First-principles data

crystal  symmetry  case  method  result
LiAgAlInS₄  I-4, tetragonal  -  GGA-PBEsol  electron effective mass 0.26 mₑ
Ta2NbW2V4  C2/m  -  PET-OMAD-S (machine-learned potential)  lowest optical phonon frequency at Γ (imaginary shown as negative) 97.13 cm-1
Ti3Cu2Al  P4/mmm  -  r2SCAN+rVV10  V/N 14.6 Å3/atom
In2GaAlSb4  Amm2  +1% biaxial strain in the (001) plane, other dimensions held  MACE-MPA-0 (machine-learned potential)  E(ε) − E(0) 1.980 meV per atom; mean biaxial stress (tension positive) 0.945 GPa
ScTi₄In₅  P4/mmm, tetragonal  -  PET-OMat-S (machine-learned potential)  VRH shear modulus G 47.21 GPa; modulus of elasticity (Hill average) 119.5 GPa; C11 134.2 GPa; C12 54.66 GPa; C13 65.20 GPa; C33 125.7 GPa
LuMn₄Cu₃O₁₂  Im-3, cubic  -  GGA-PBEsol  net magnetization 0.46 μB per atom
Hf₃In₂  R-3m, rhombohedral  P = 2 GPa  GGA-PBEsol  V/N 20.8 Å3/atom
Ta₃Nb₃W₄Mo₄  Amm2, orthorhombic  ordered, space group Amm2, 50% unlike pairs  GGA-PBEsol  formation energy -0.07 eV/atom